Computed values

| Formula | Symmetry | Case | Method | Remark | Result | measured |
|---|---|---|---|---|---|---|
| LuPtNiSi2 | I4mm | - | revPBE | - | lowest ω_opt(Γ) (< 0 if imaginary) 86.20 1/cm | - |
| ordered GeS0.375Se0.625 | C2/m | - | PET-OMat-S (machine-learned potential) | - | lowest ω_opt(Γ) (< 0 if imaginary) -117.1 1/cm | - |
| Cu2InAlO4 | P-3m1 | +3.6% uniaxial strain along [1-100], other dimensions held | GGA-PBE | - | lowest ω_opt(Γ) (< 0 if imaginary) 53.96 1/cm | - |
| ordered ZnSe0.5Te0.5 | R3m | -3% equibiaxial strain in (0001) | GGA-PBE | - | lowest ω_opt(Γ) (< 0 if imaginary) 46.84 1/cm | - |
| rutile TiO2 | - | -0.5% equibiaxial strain in (001) | GGA-PBEsol | - | lowest ω_opt(Γ) (< 0 if imaginary) 78.01 1/cm; ⟨ε∞⟩ 7.909; static refractive index n(0) averaged over directions 2.812; optical anisotropy Δn (ne − no) 0.236 | unstrained TiO2 (rutile, P42/mnm): electronic permittivity 7.3 (square of refractive index), refractive index 2.616 (at 589 nm, lower of two principal indices), size of the birefringence 0.287 (at 589 nm) |
| 2H-Si0.5Ge0.5 | - | -1.2% equibiaxial strain in (11-20) | Tersoff (force field) | - | lowest ω_opt(Γ) (< 0 if imaginary) 123.7 1/cm | - |
| Al3 B1 N4 | P-43m | +1.2% equibiaxial strain in (001) | GGA-PBEsol | - | lowest ω_opt(Γ) (< 0 if imaginary) 328.4 1/cm; ⟨ε∞⟩ 4.913; static refractive index n(0) averaged over directions 2.216; optical anisotropy Δn (ne − no) 0.001 | - |
| Cr1 Mn1 P1 Sb1 | P3m1 | - | PET-OMat-S (machine-learned potential) | - | lowest ω_opt(Γ) (< 0 if imaginary) 153.6 1/cm | - |
| ordered Sc0.25Ga0.25Al0.5N | Pm | (010) biaxial strain, ε∥ = +4.5%, ε⊥ = 0 | r²SCAN | - | lowest ω_opt(Γ) (< 0 if imaginary) 153.8 1/cm; ⟨ε∞⟩ 5.300; static refractive index n(0) averaged over directions 2.302 | - |
| C1 Ge2 Sn1 | R3m | - | MACE-MPA-0 (machine-learned potential) | - | lowest ω_opt(Γ) (< 0 if imaginary) 74.50 1/cm | - |
| hcp Li | P63/mmc | (11-20) biaxial strain, ε∥ = +3.6%, ε⊥ = 0 | MEAM (force field) | - | lowest ω_opt(Γ) (< 0 if imaginary) 109.0 1/cm | - |
| As1 Au3 I1 Rb1 | P3m1 | - | PET-OMat-S (machine-learned potential) | - | lowest ω_opt(Γ) (< 0 if imaginary) 11.92 1/cm | - |
| PdPt3Si4 | I4mm | - | MACE-MPA-0 (machine-learned potential) | - | lowest ω_opt(Γ) (< 0 if imaginary) 69.04 1/cm | - |
| calcite-type GaBO3 | - | - | GGA-PBE | - | lowest ω_opt(Γ) (< 0 if imaginary) 198.8 1/cm | - |
| B2 N1 P1 | P-6m2 | - | DFT-LDA | - | lowest ω_opt(Γ) (< 0 if imaginary) -214.3 1/cm | - |
| Al2 O3 | R-3 | -4.5% equibiaxial strain in (0001) | GGA-PBE | - | lowest ω_opt(Γ) (< 0 if imaginary) 280.9 1/cm; ⟨ε∞⟩ 3.071; static refractive index n(0) averaged over directions 1.752; optical anisotropy Δn (ne − no) -0.006 | unstrained Al2 O3 (amorphous): electronic permittivity 3.2; unstrained Al2 O3 (phase not stated): size of the birefringence 0.008; unstrained Al2 O3 (sapphire, R-3c): refractive index 1.76 (birefringent) |
| InGaSb2 | P3m1 | at 4.5 GPa | PET-OMAD-S (machine-learned potential) | - | lowest ω_opt(Γ) (< 0 if imaginary) 21.34 1/cm | - |
| 1T-NbSe2 | - | -0.5% equibiaxial strain in (0001) | PBE+D3(BJ) | - | lowest ω_opt(Γ) (< 0 if imaginary) 151.1 1/cm | - |
| Al2AsSb | R3m | -2% biaxial strain in the (11-20) plane | CHGNet 0.3.0 (machine-learned potential) | - | lowest ω_opt(Γ) (< 0 if imaginary) 40.72 1/cm | - |
| Cd1 Hf1 Rb2 S4 | P-6m2 | - | PET-OMat-S (machine-learned potential) | - | lowest ω_opt(Γ) (< 0 if imaginary) 19.58 1/cm | - |
| hcp Ni | P63/mmc | (11-20) biaxial strain, ε∥ = -2.4%, ε⊥ = 0 | GGA-PBEsol | - | lowest ω_opt(Γ) (< 0 if imaginary) 154.3 1/cm | - |
| Ge1 O6 Ti2 | C2 | - | rigid-ion Morse (force field) | doubtful | lowest ω_opt(Γ) (< 0 if imaginary) 14.01 1/cm | - |
| alpha-quartz SiO2 | P3121 | -1% equibiaxial strain in (0001) | non-SCC DFTB (tight binding) | - | lowest ω_opt(Γ) (< 0 if imaginary) 116.0 1/cm | - |
| Mn1 O4 Si1 | Cmmm | - | GGA-PBE | not the ground state | lowest ω_opt(Γ) (< 0 if imaginary) 155.1 1/cm | - |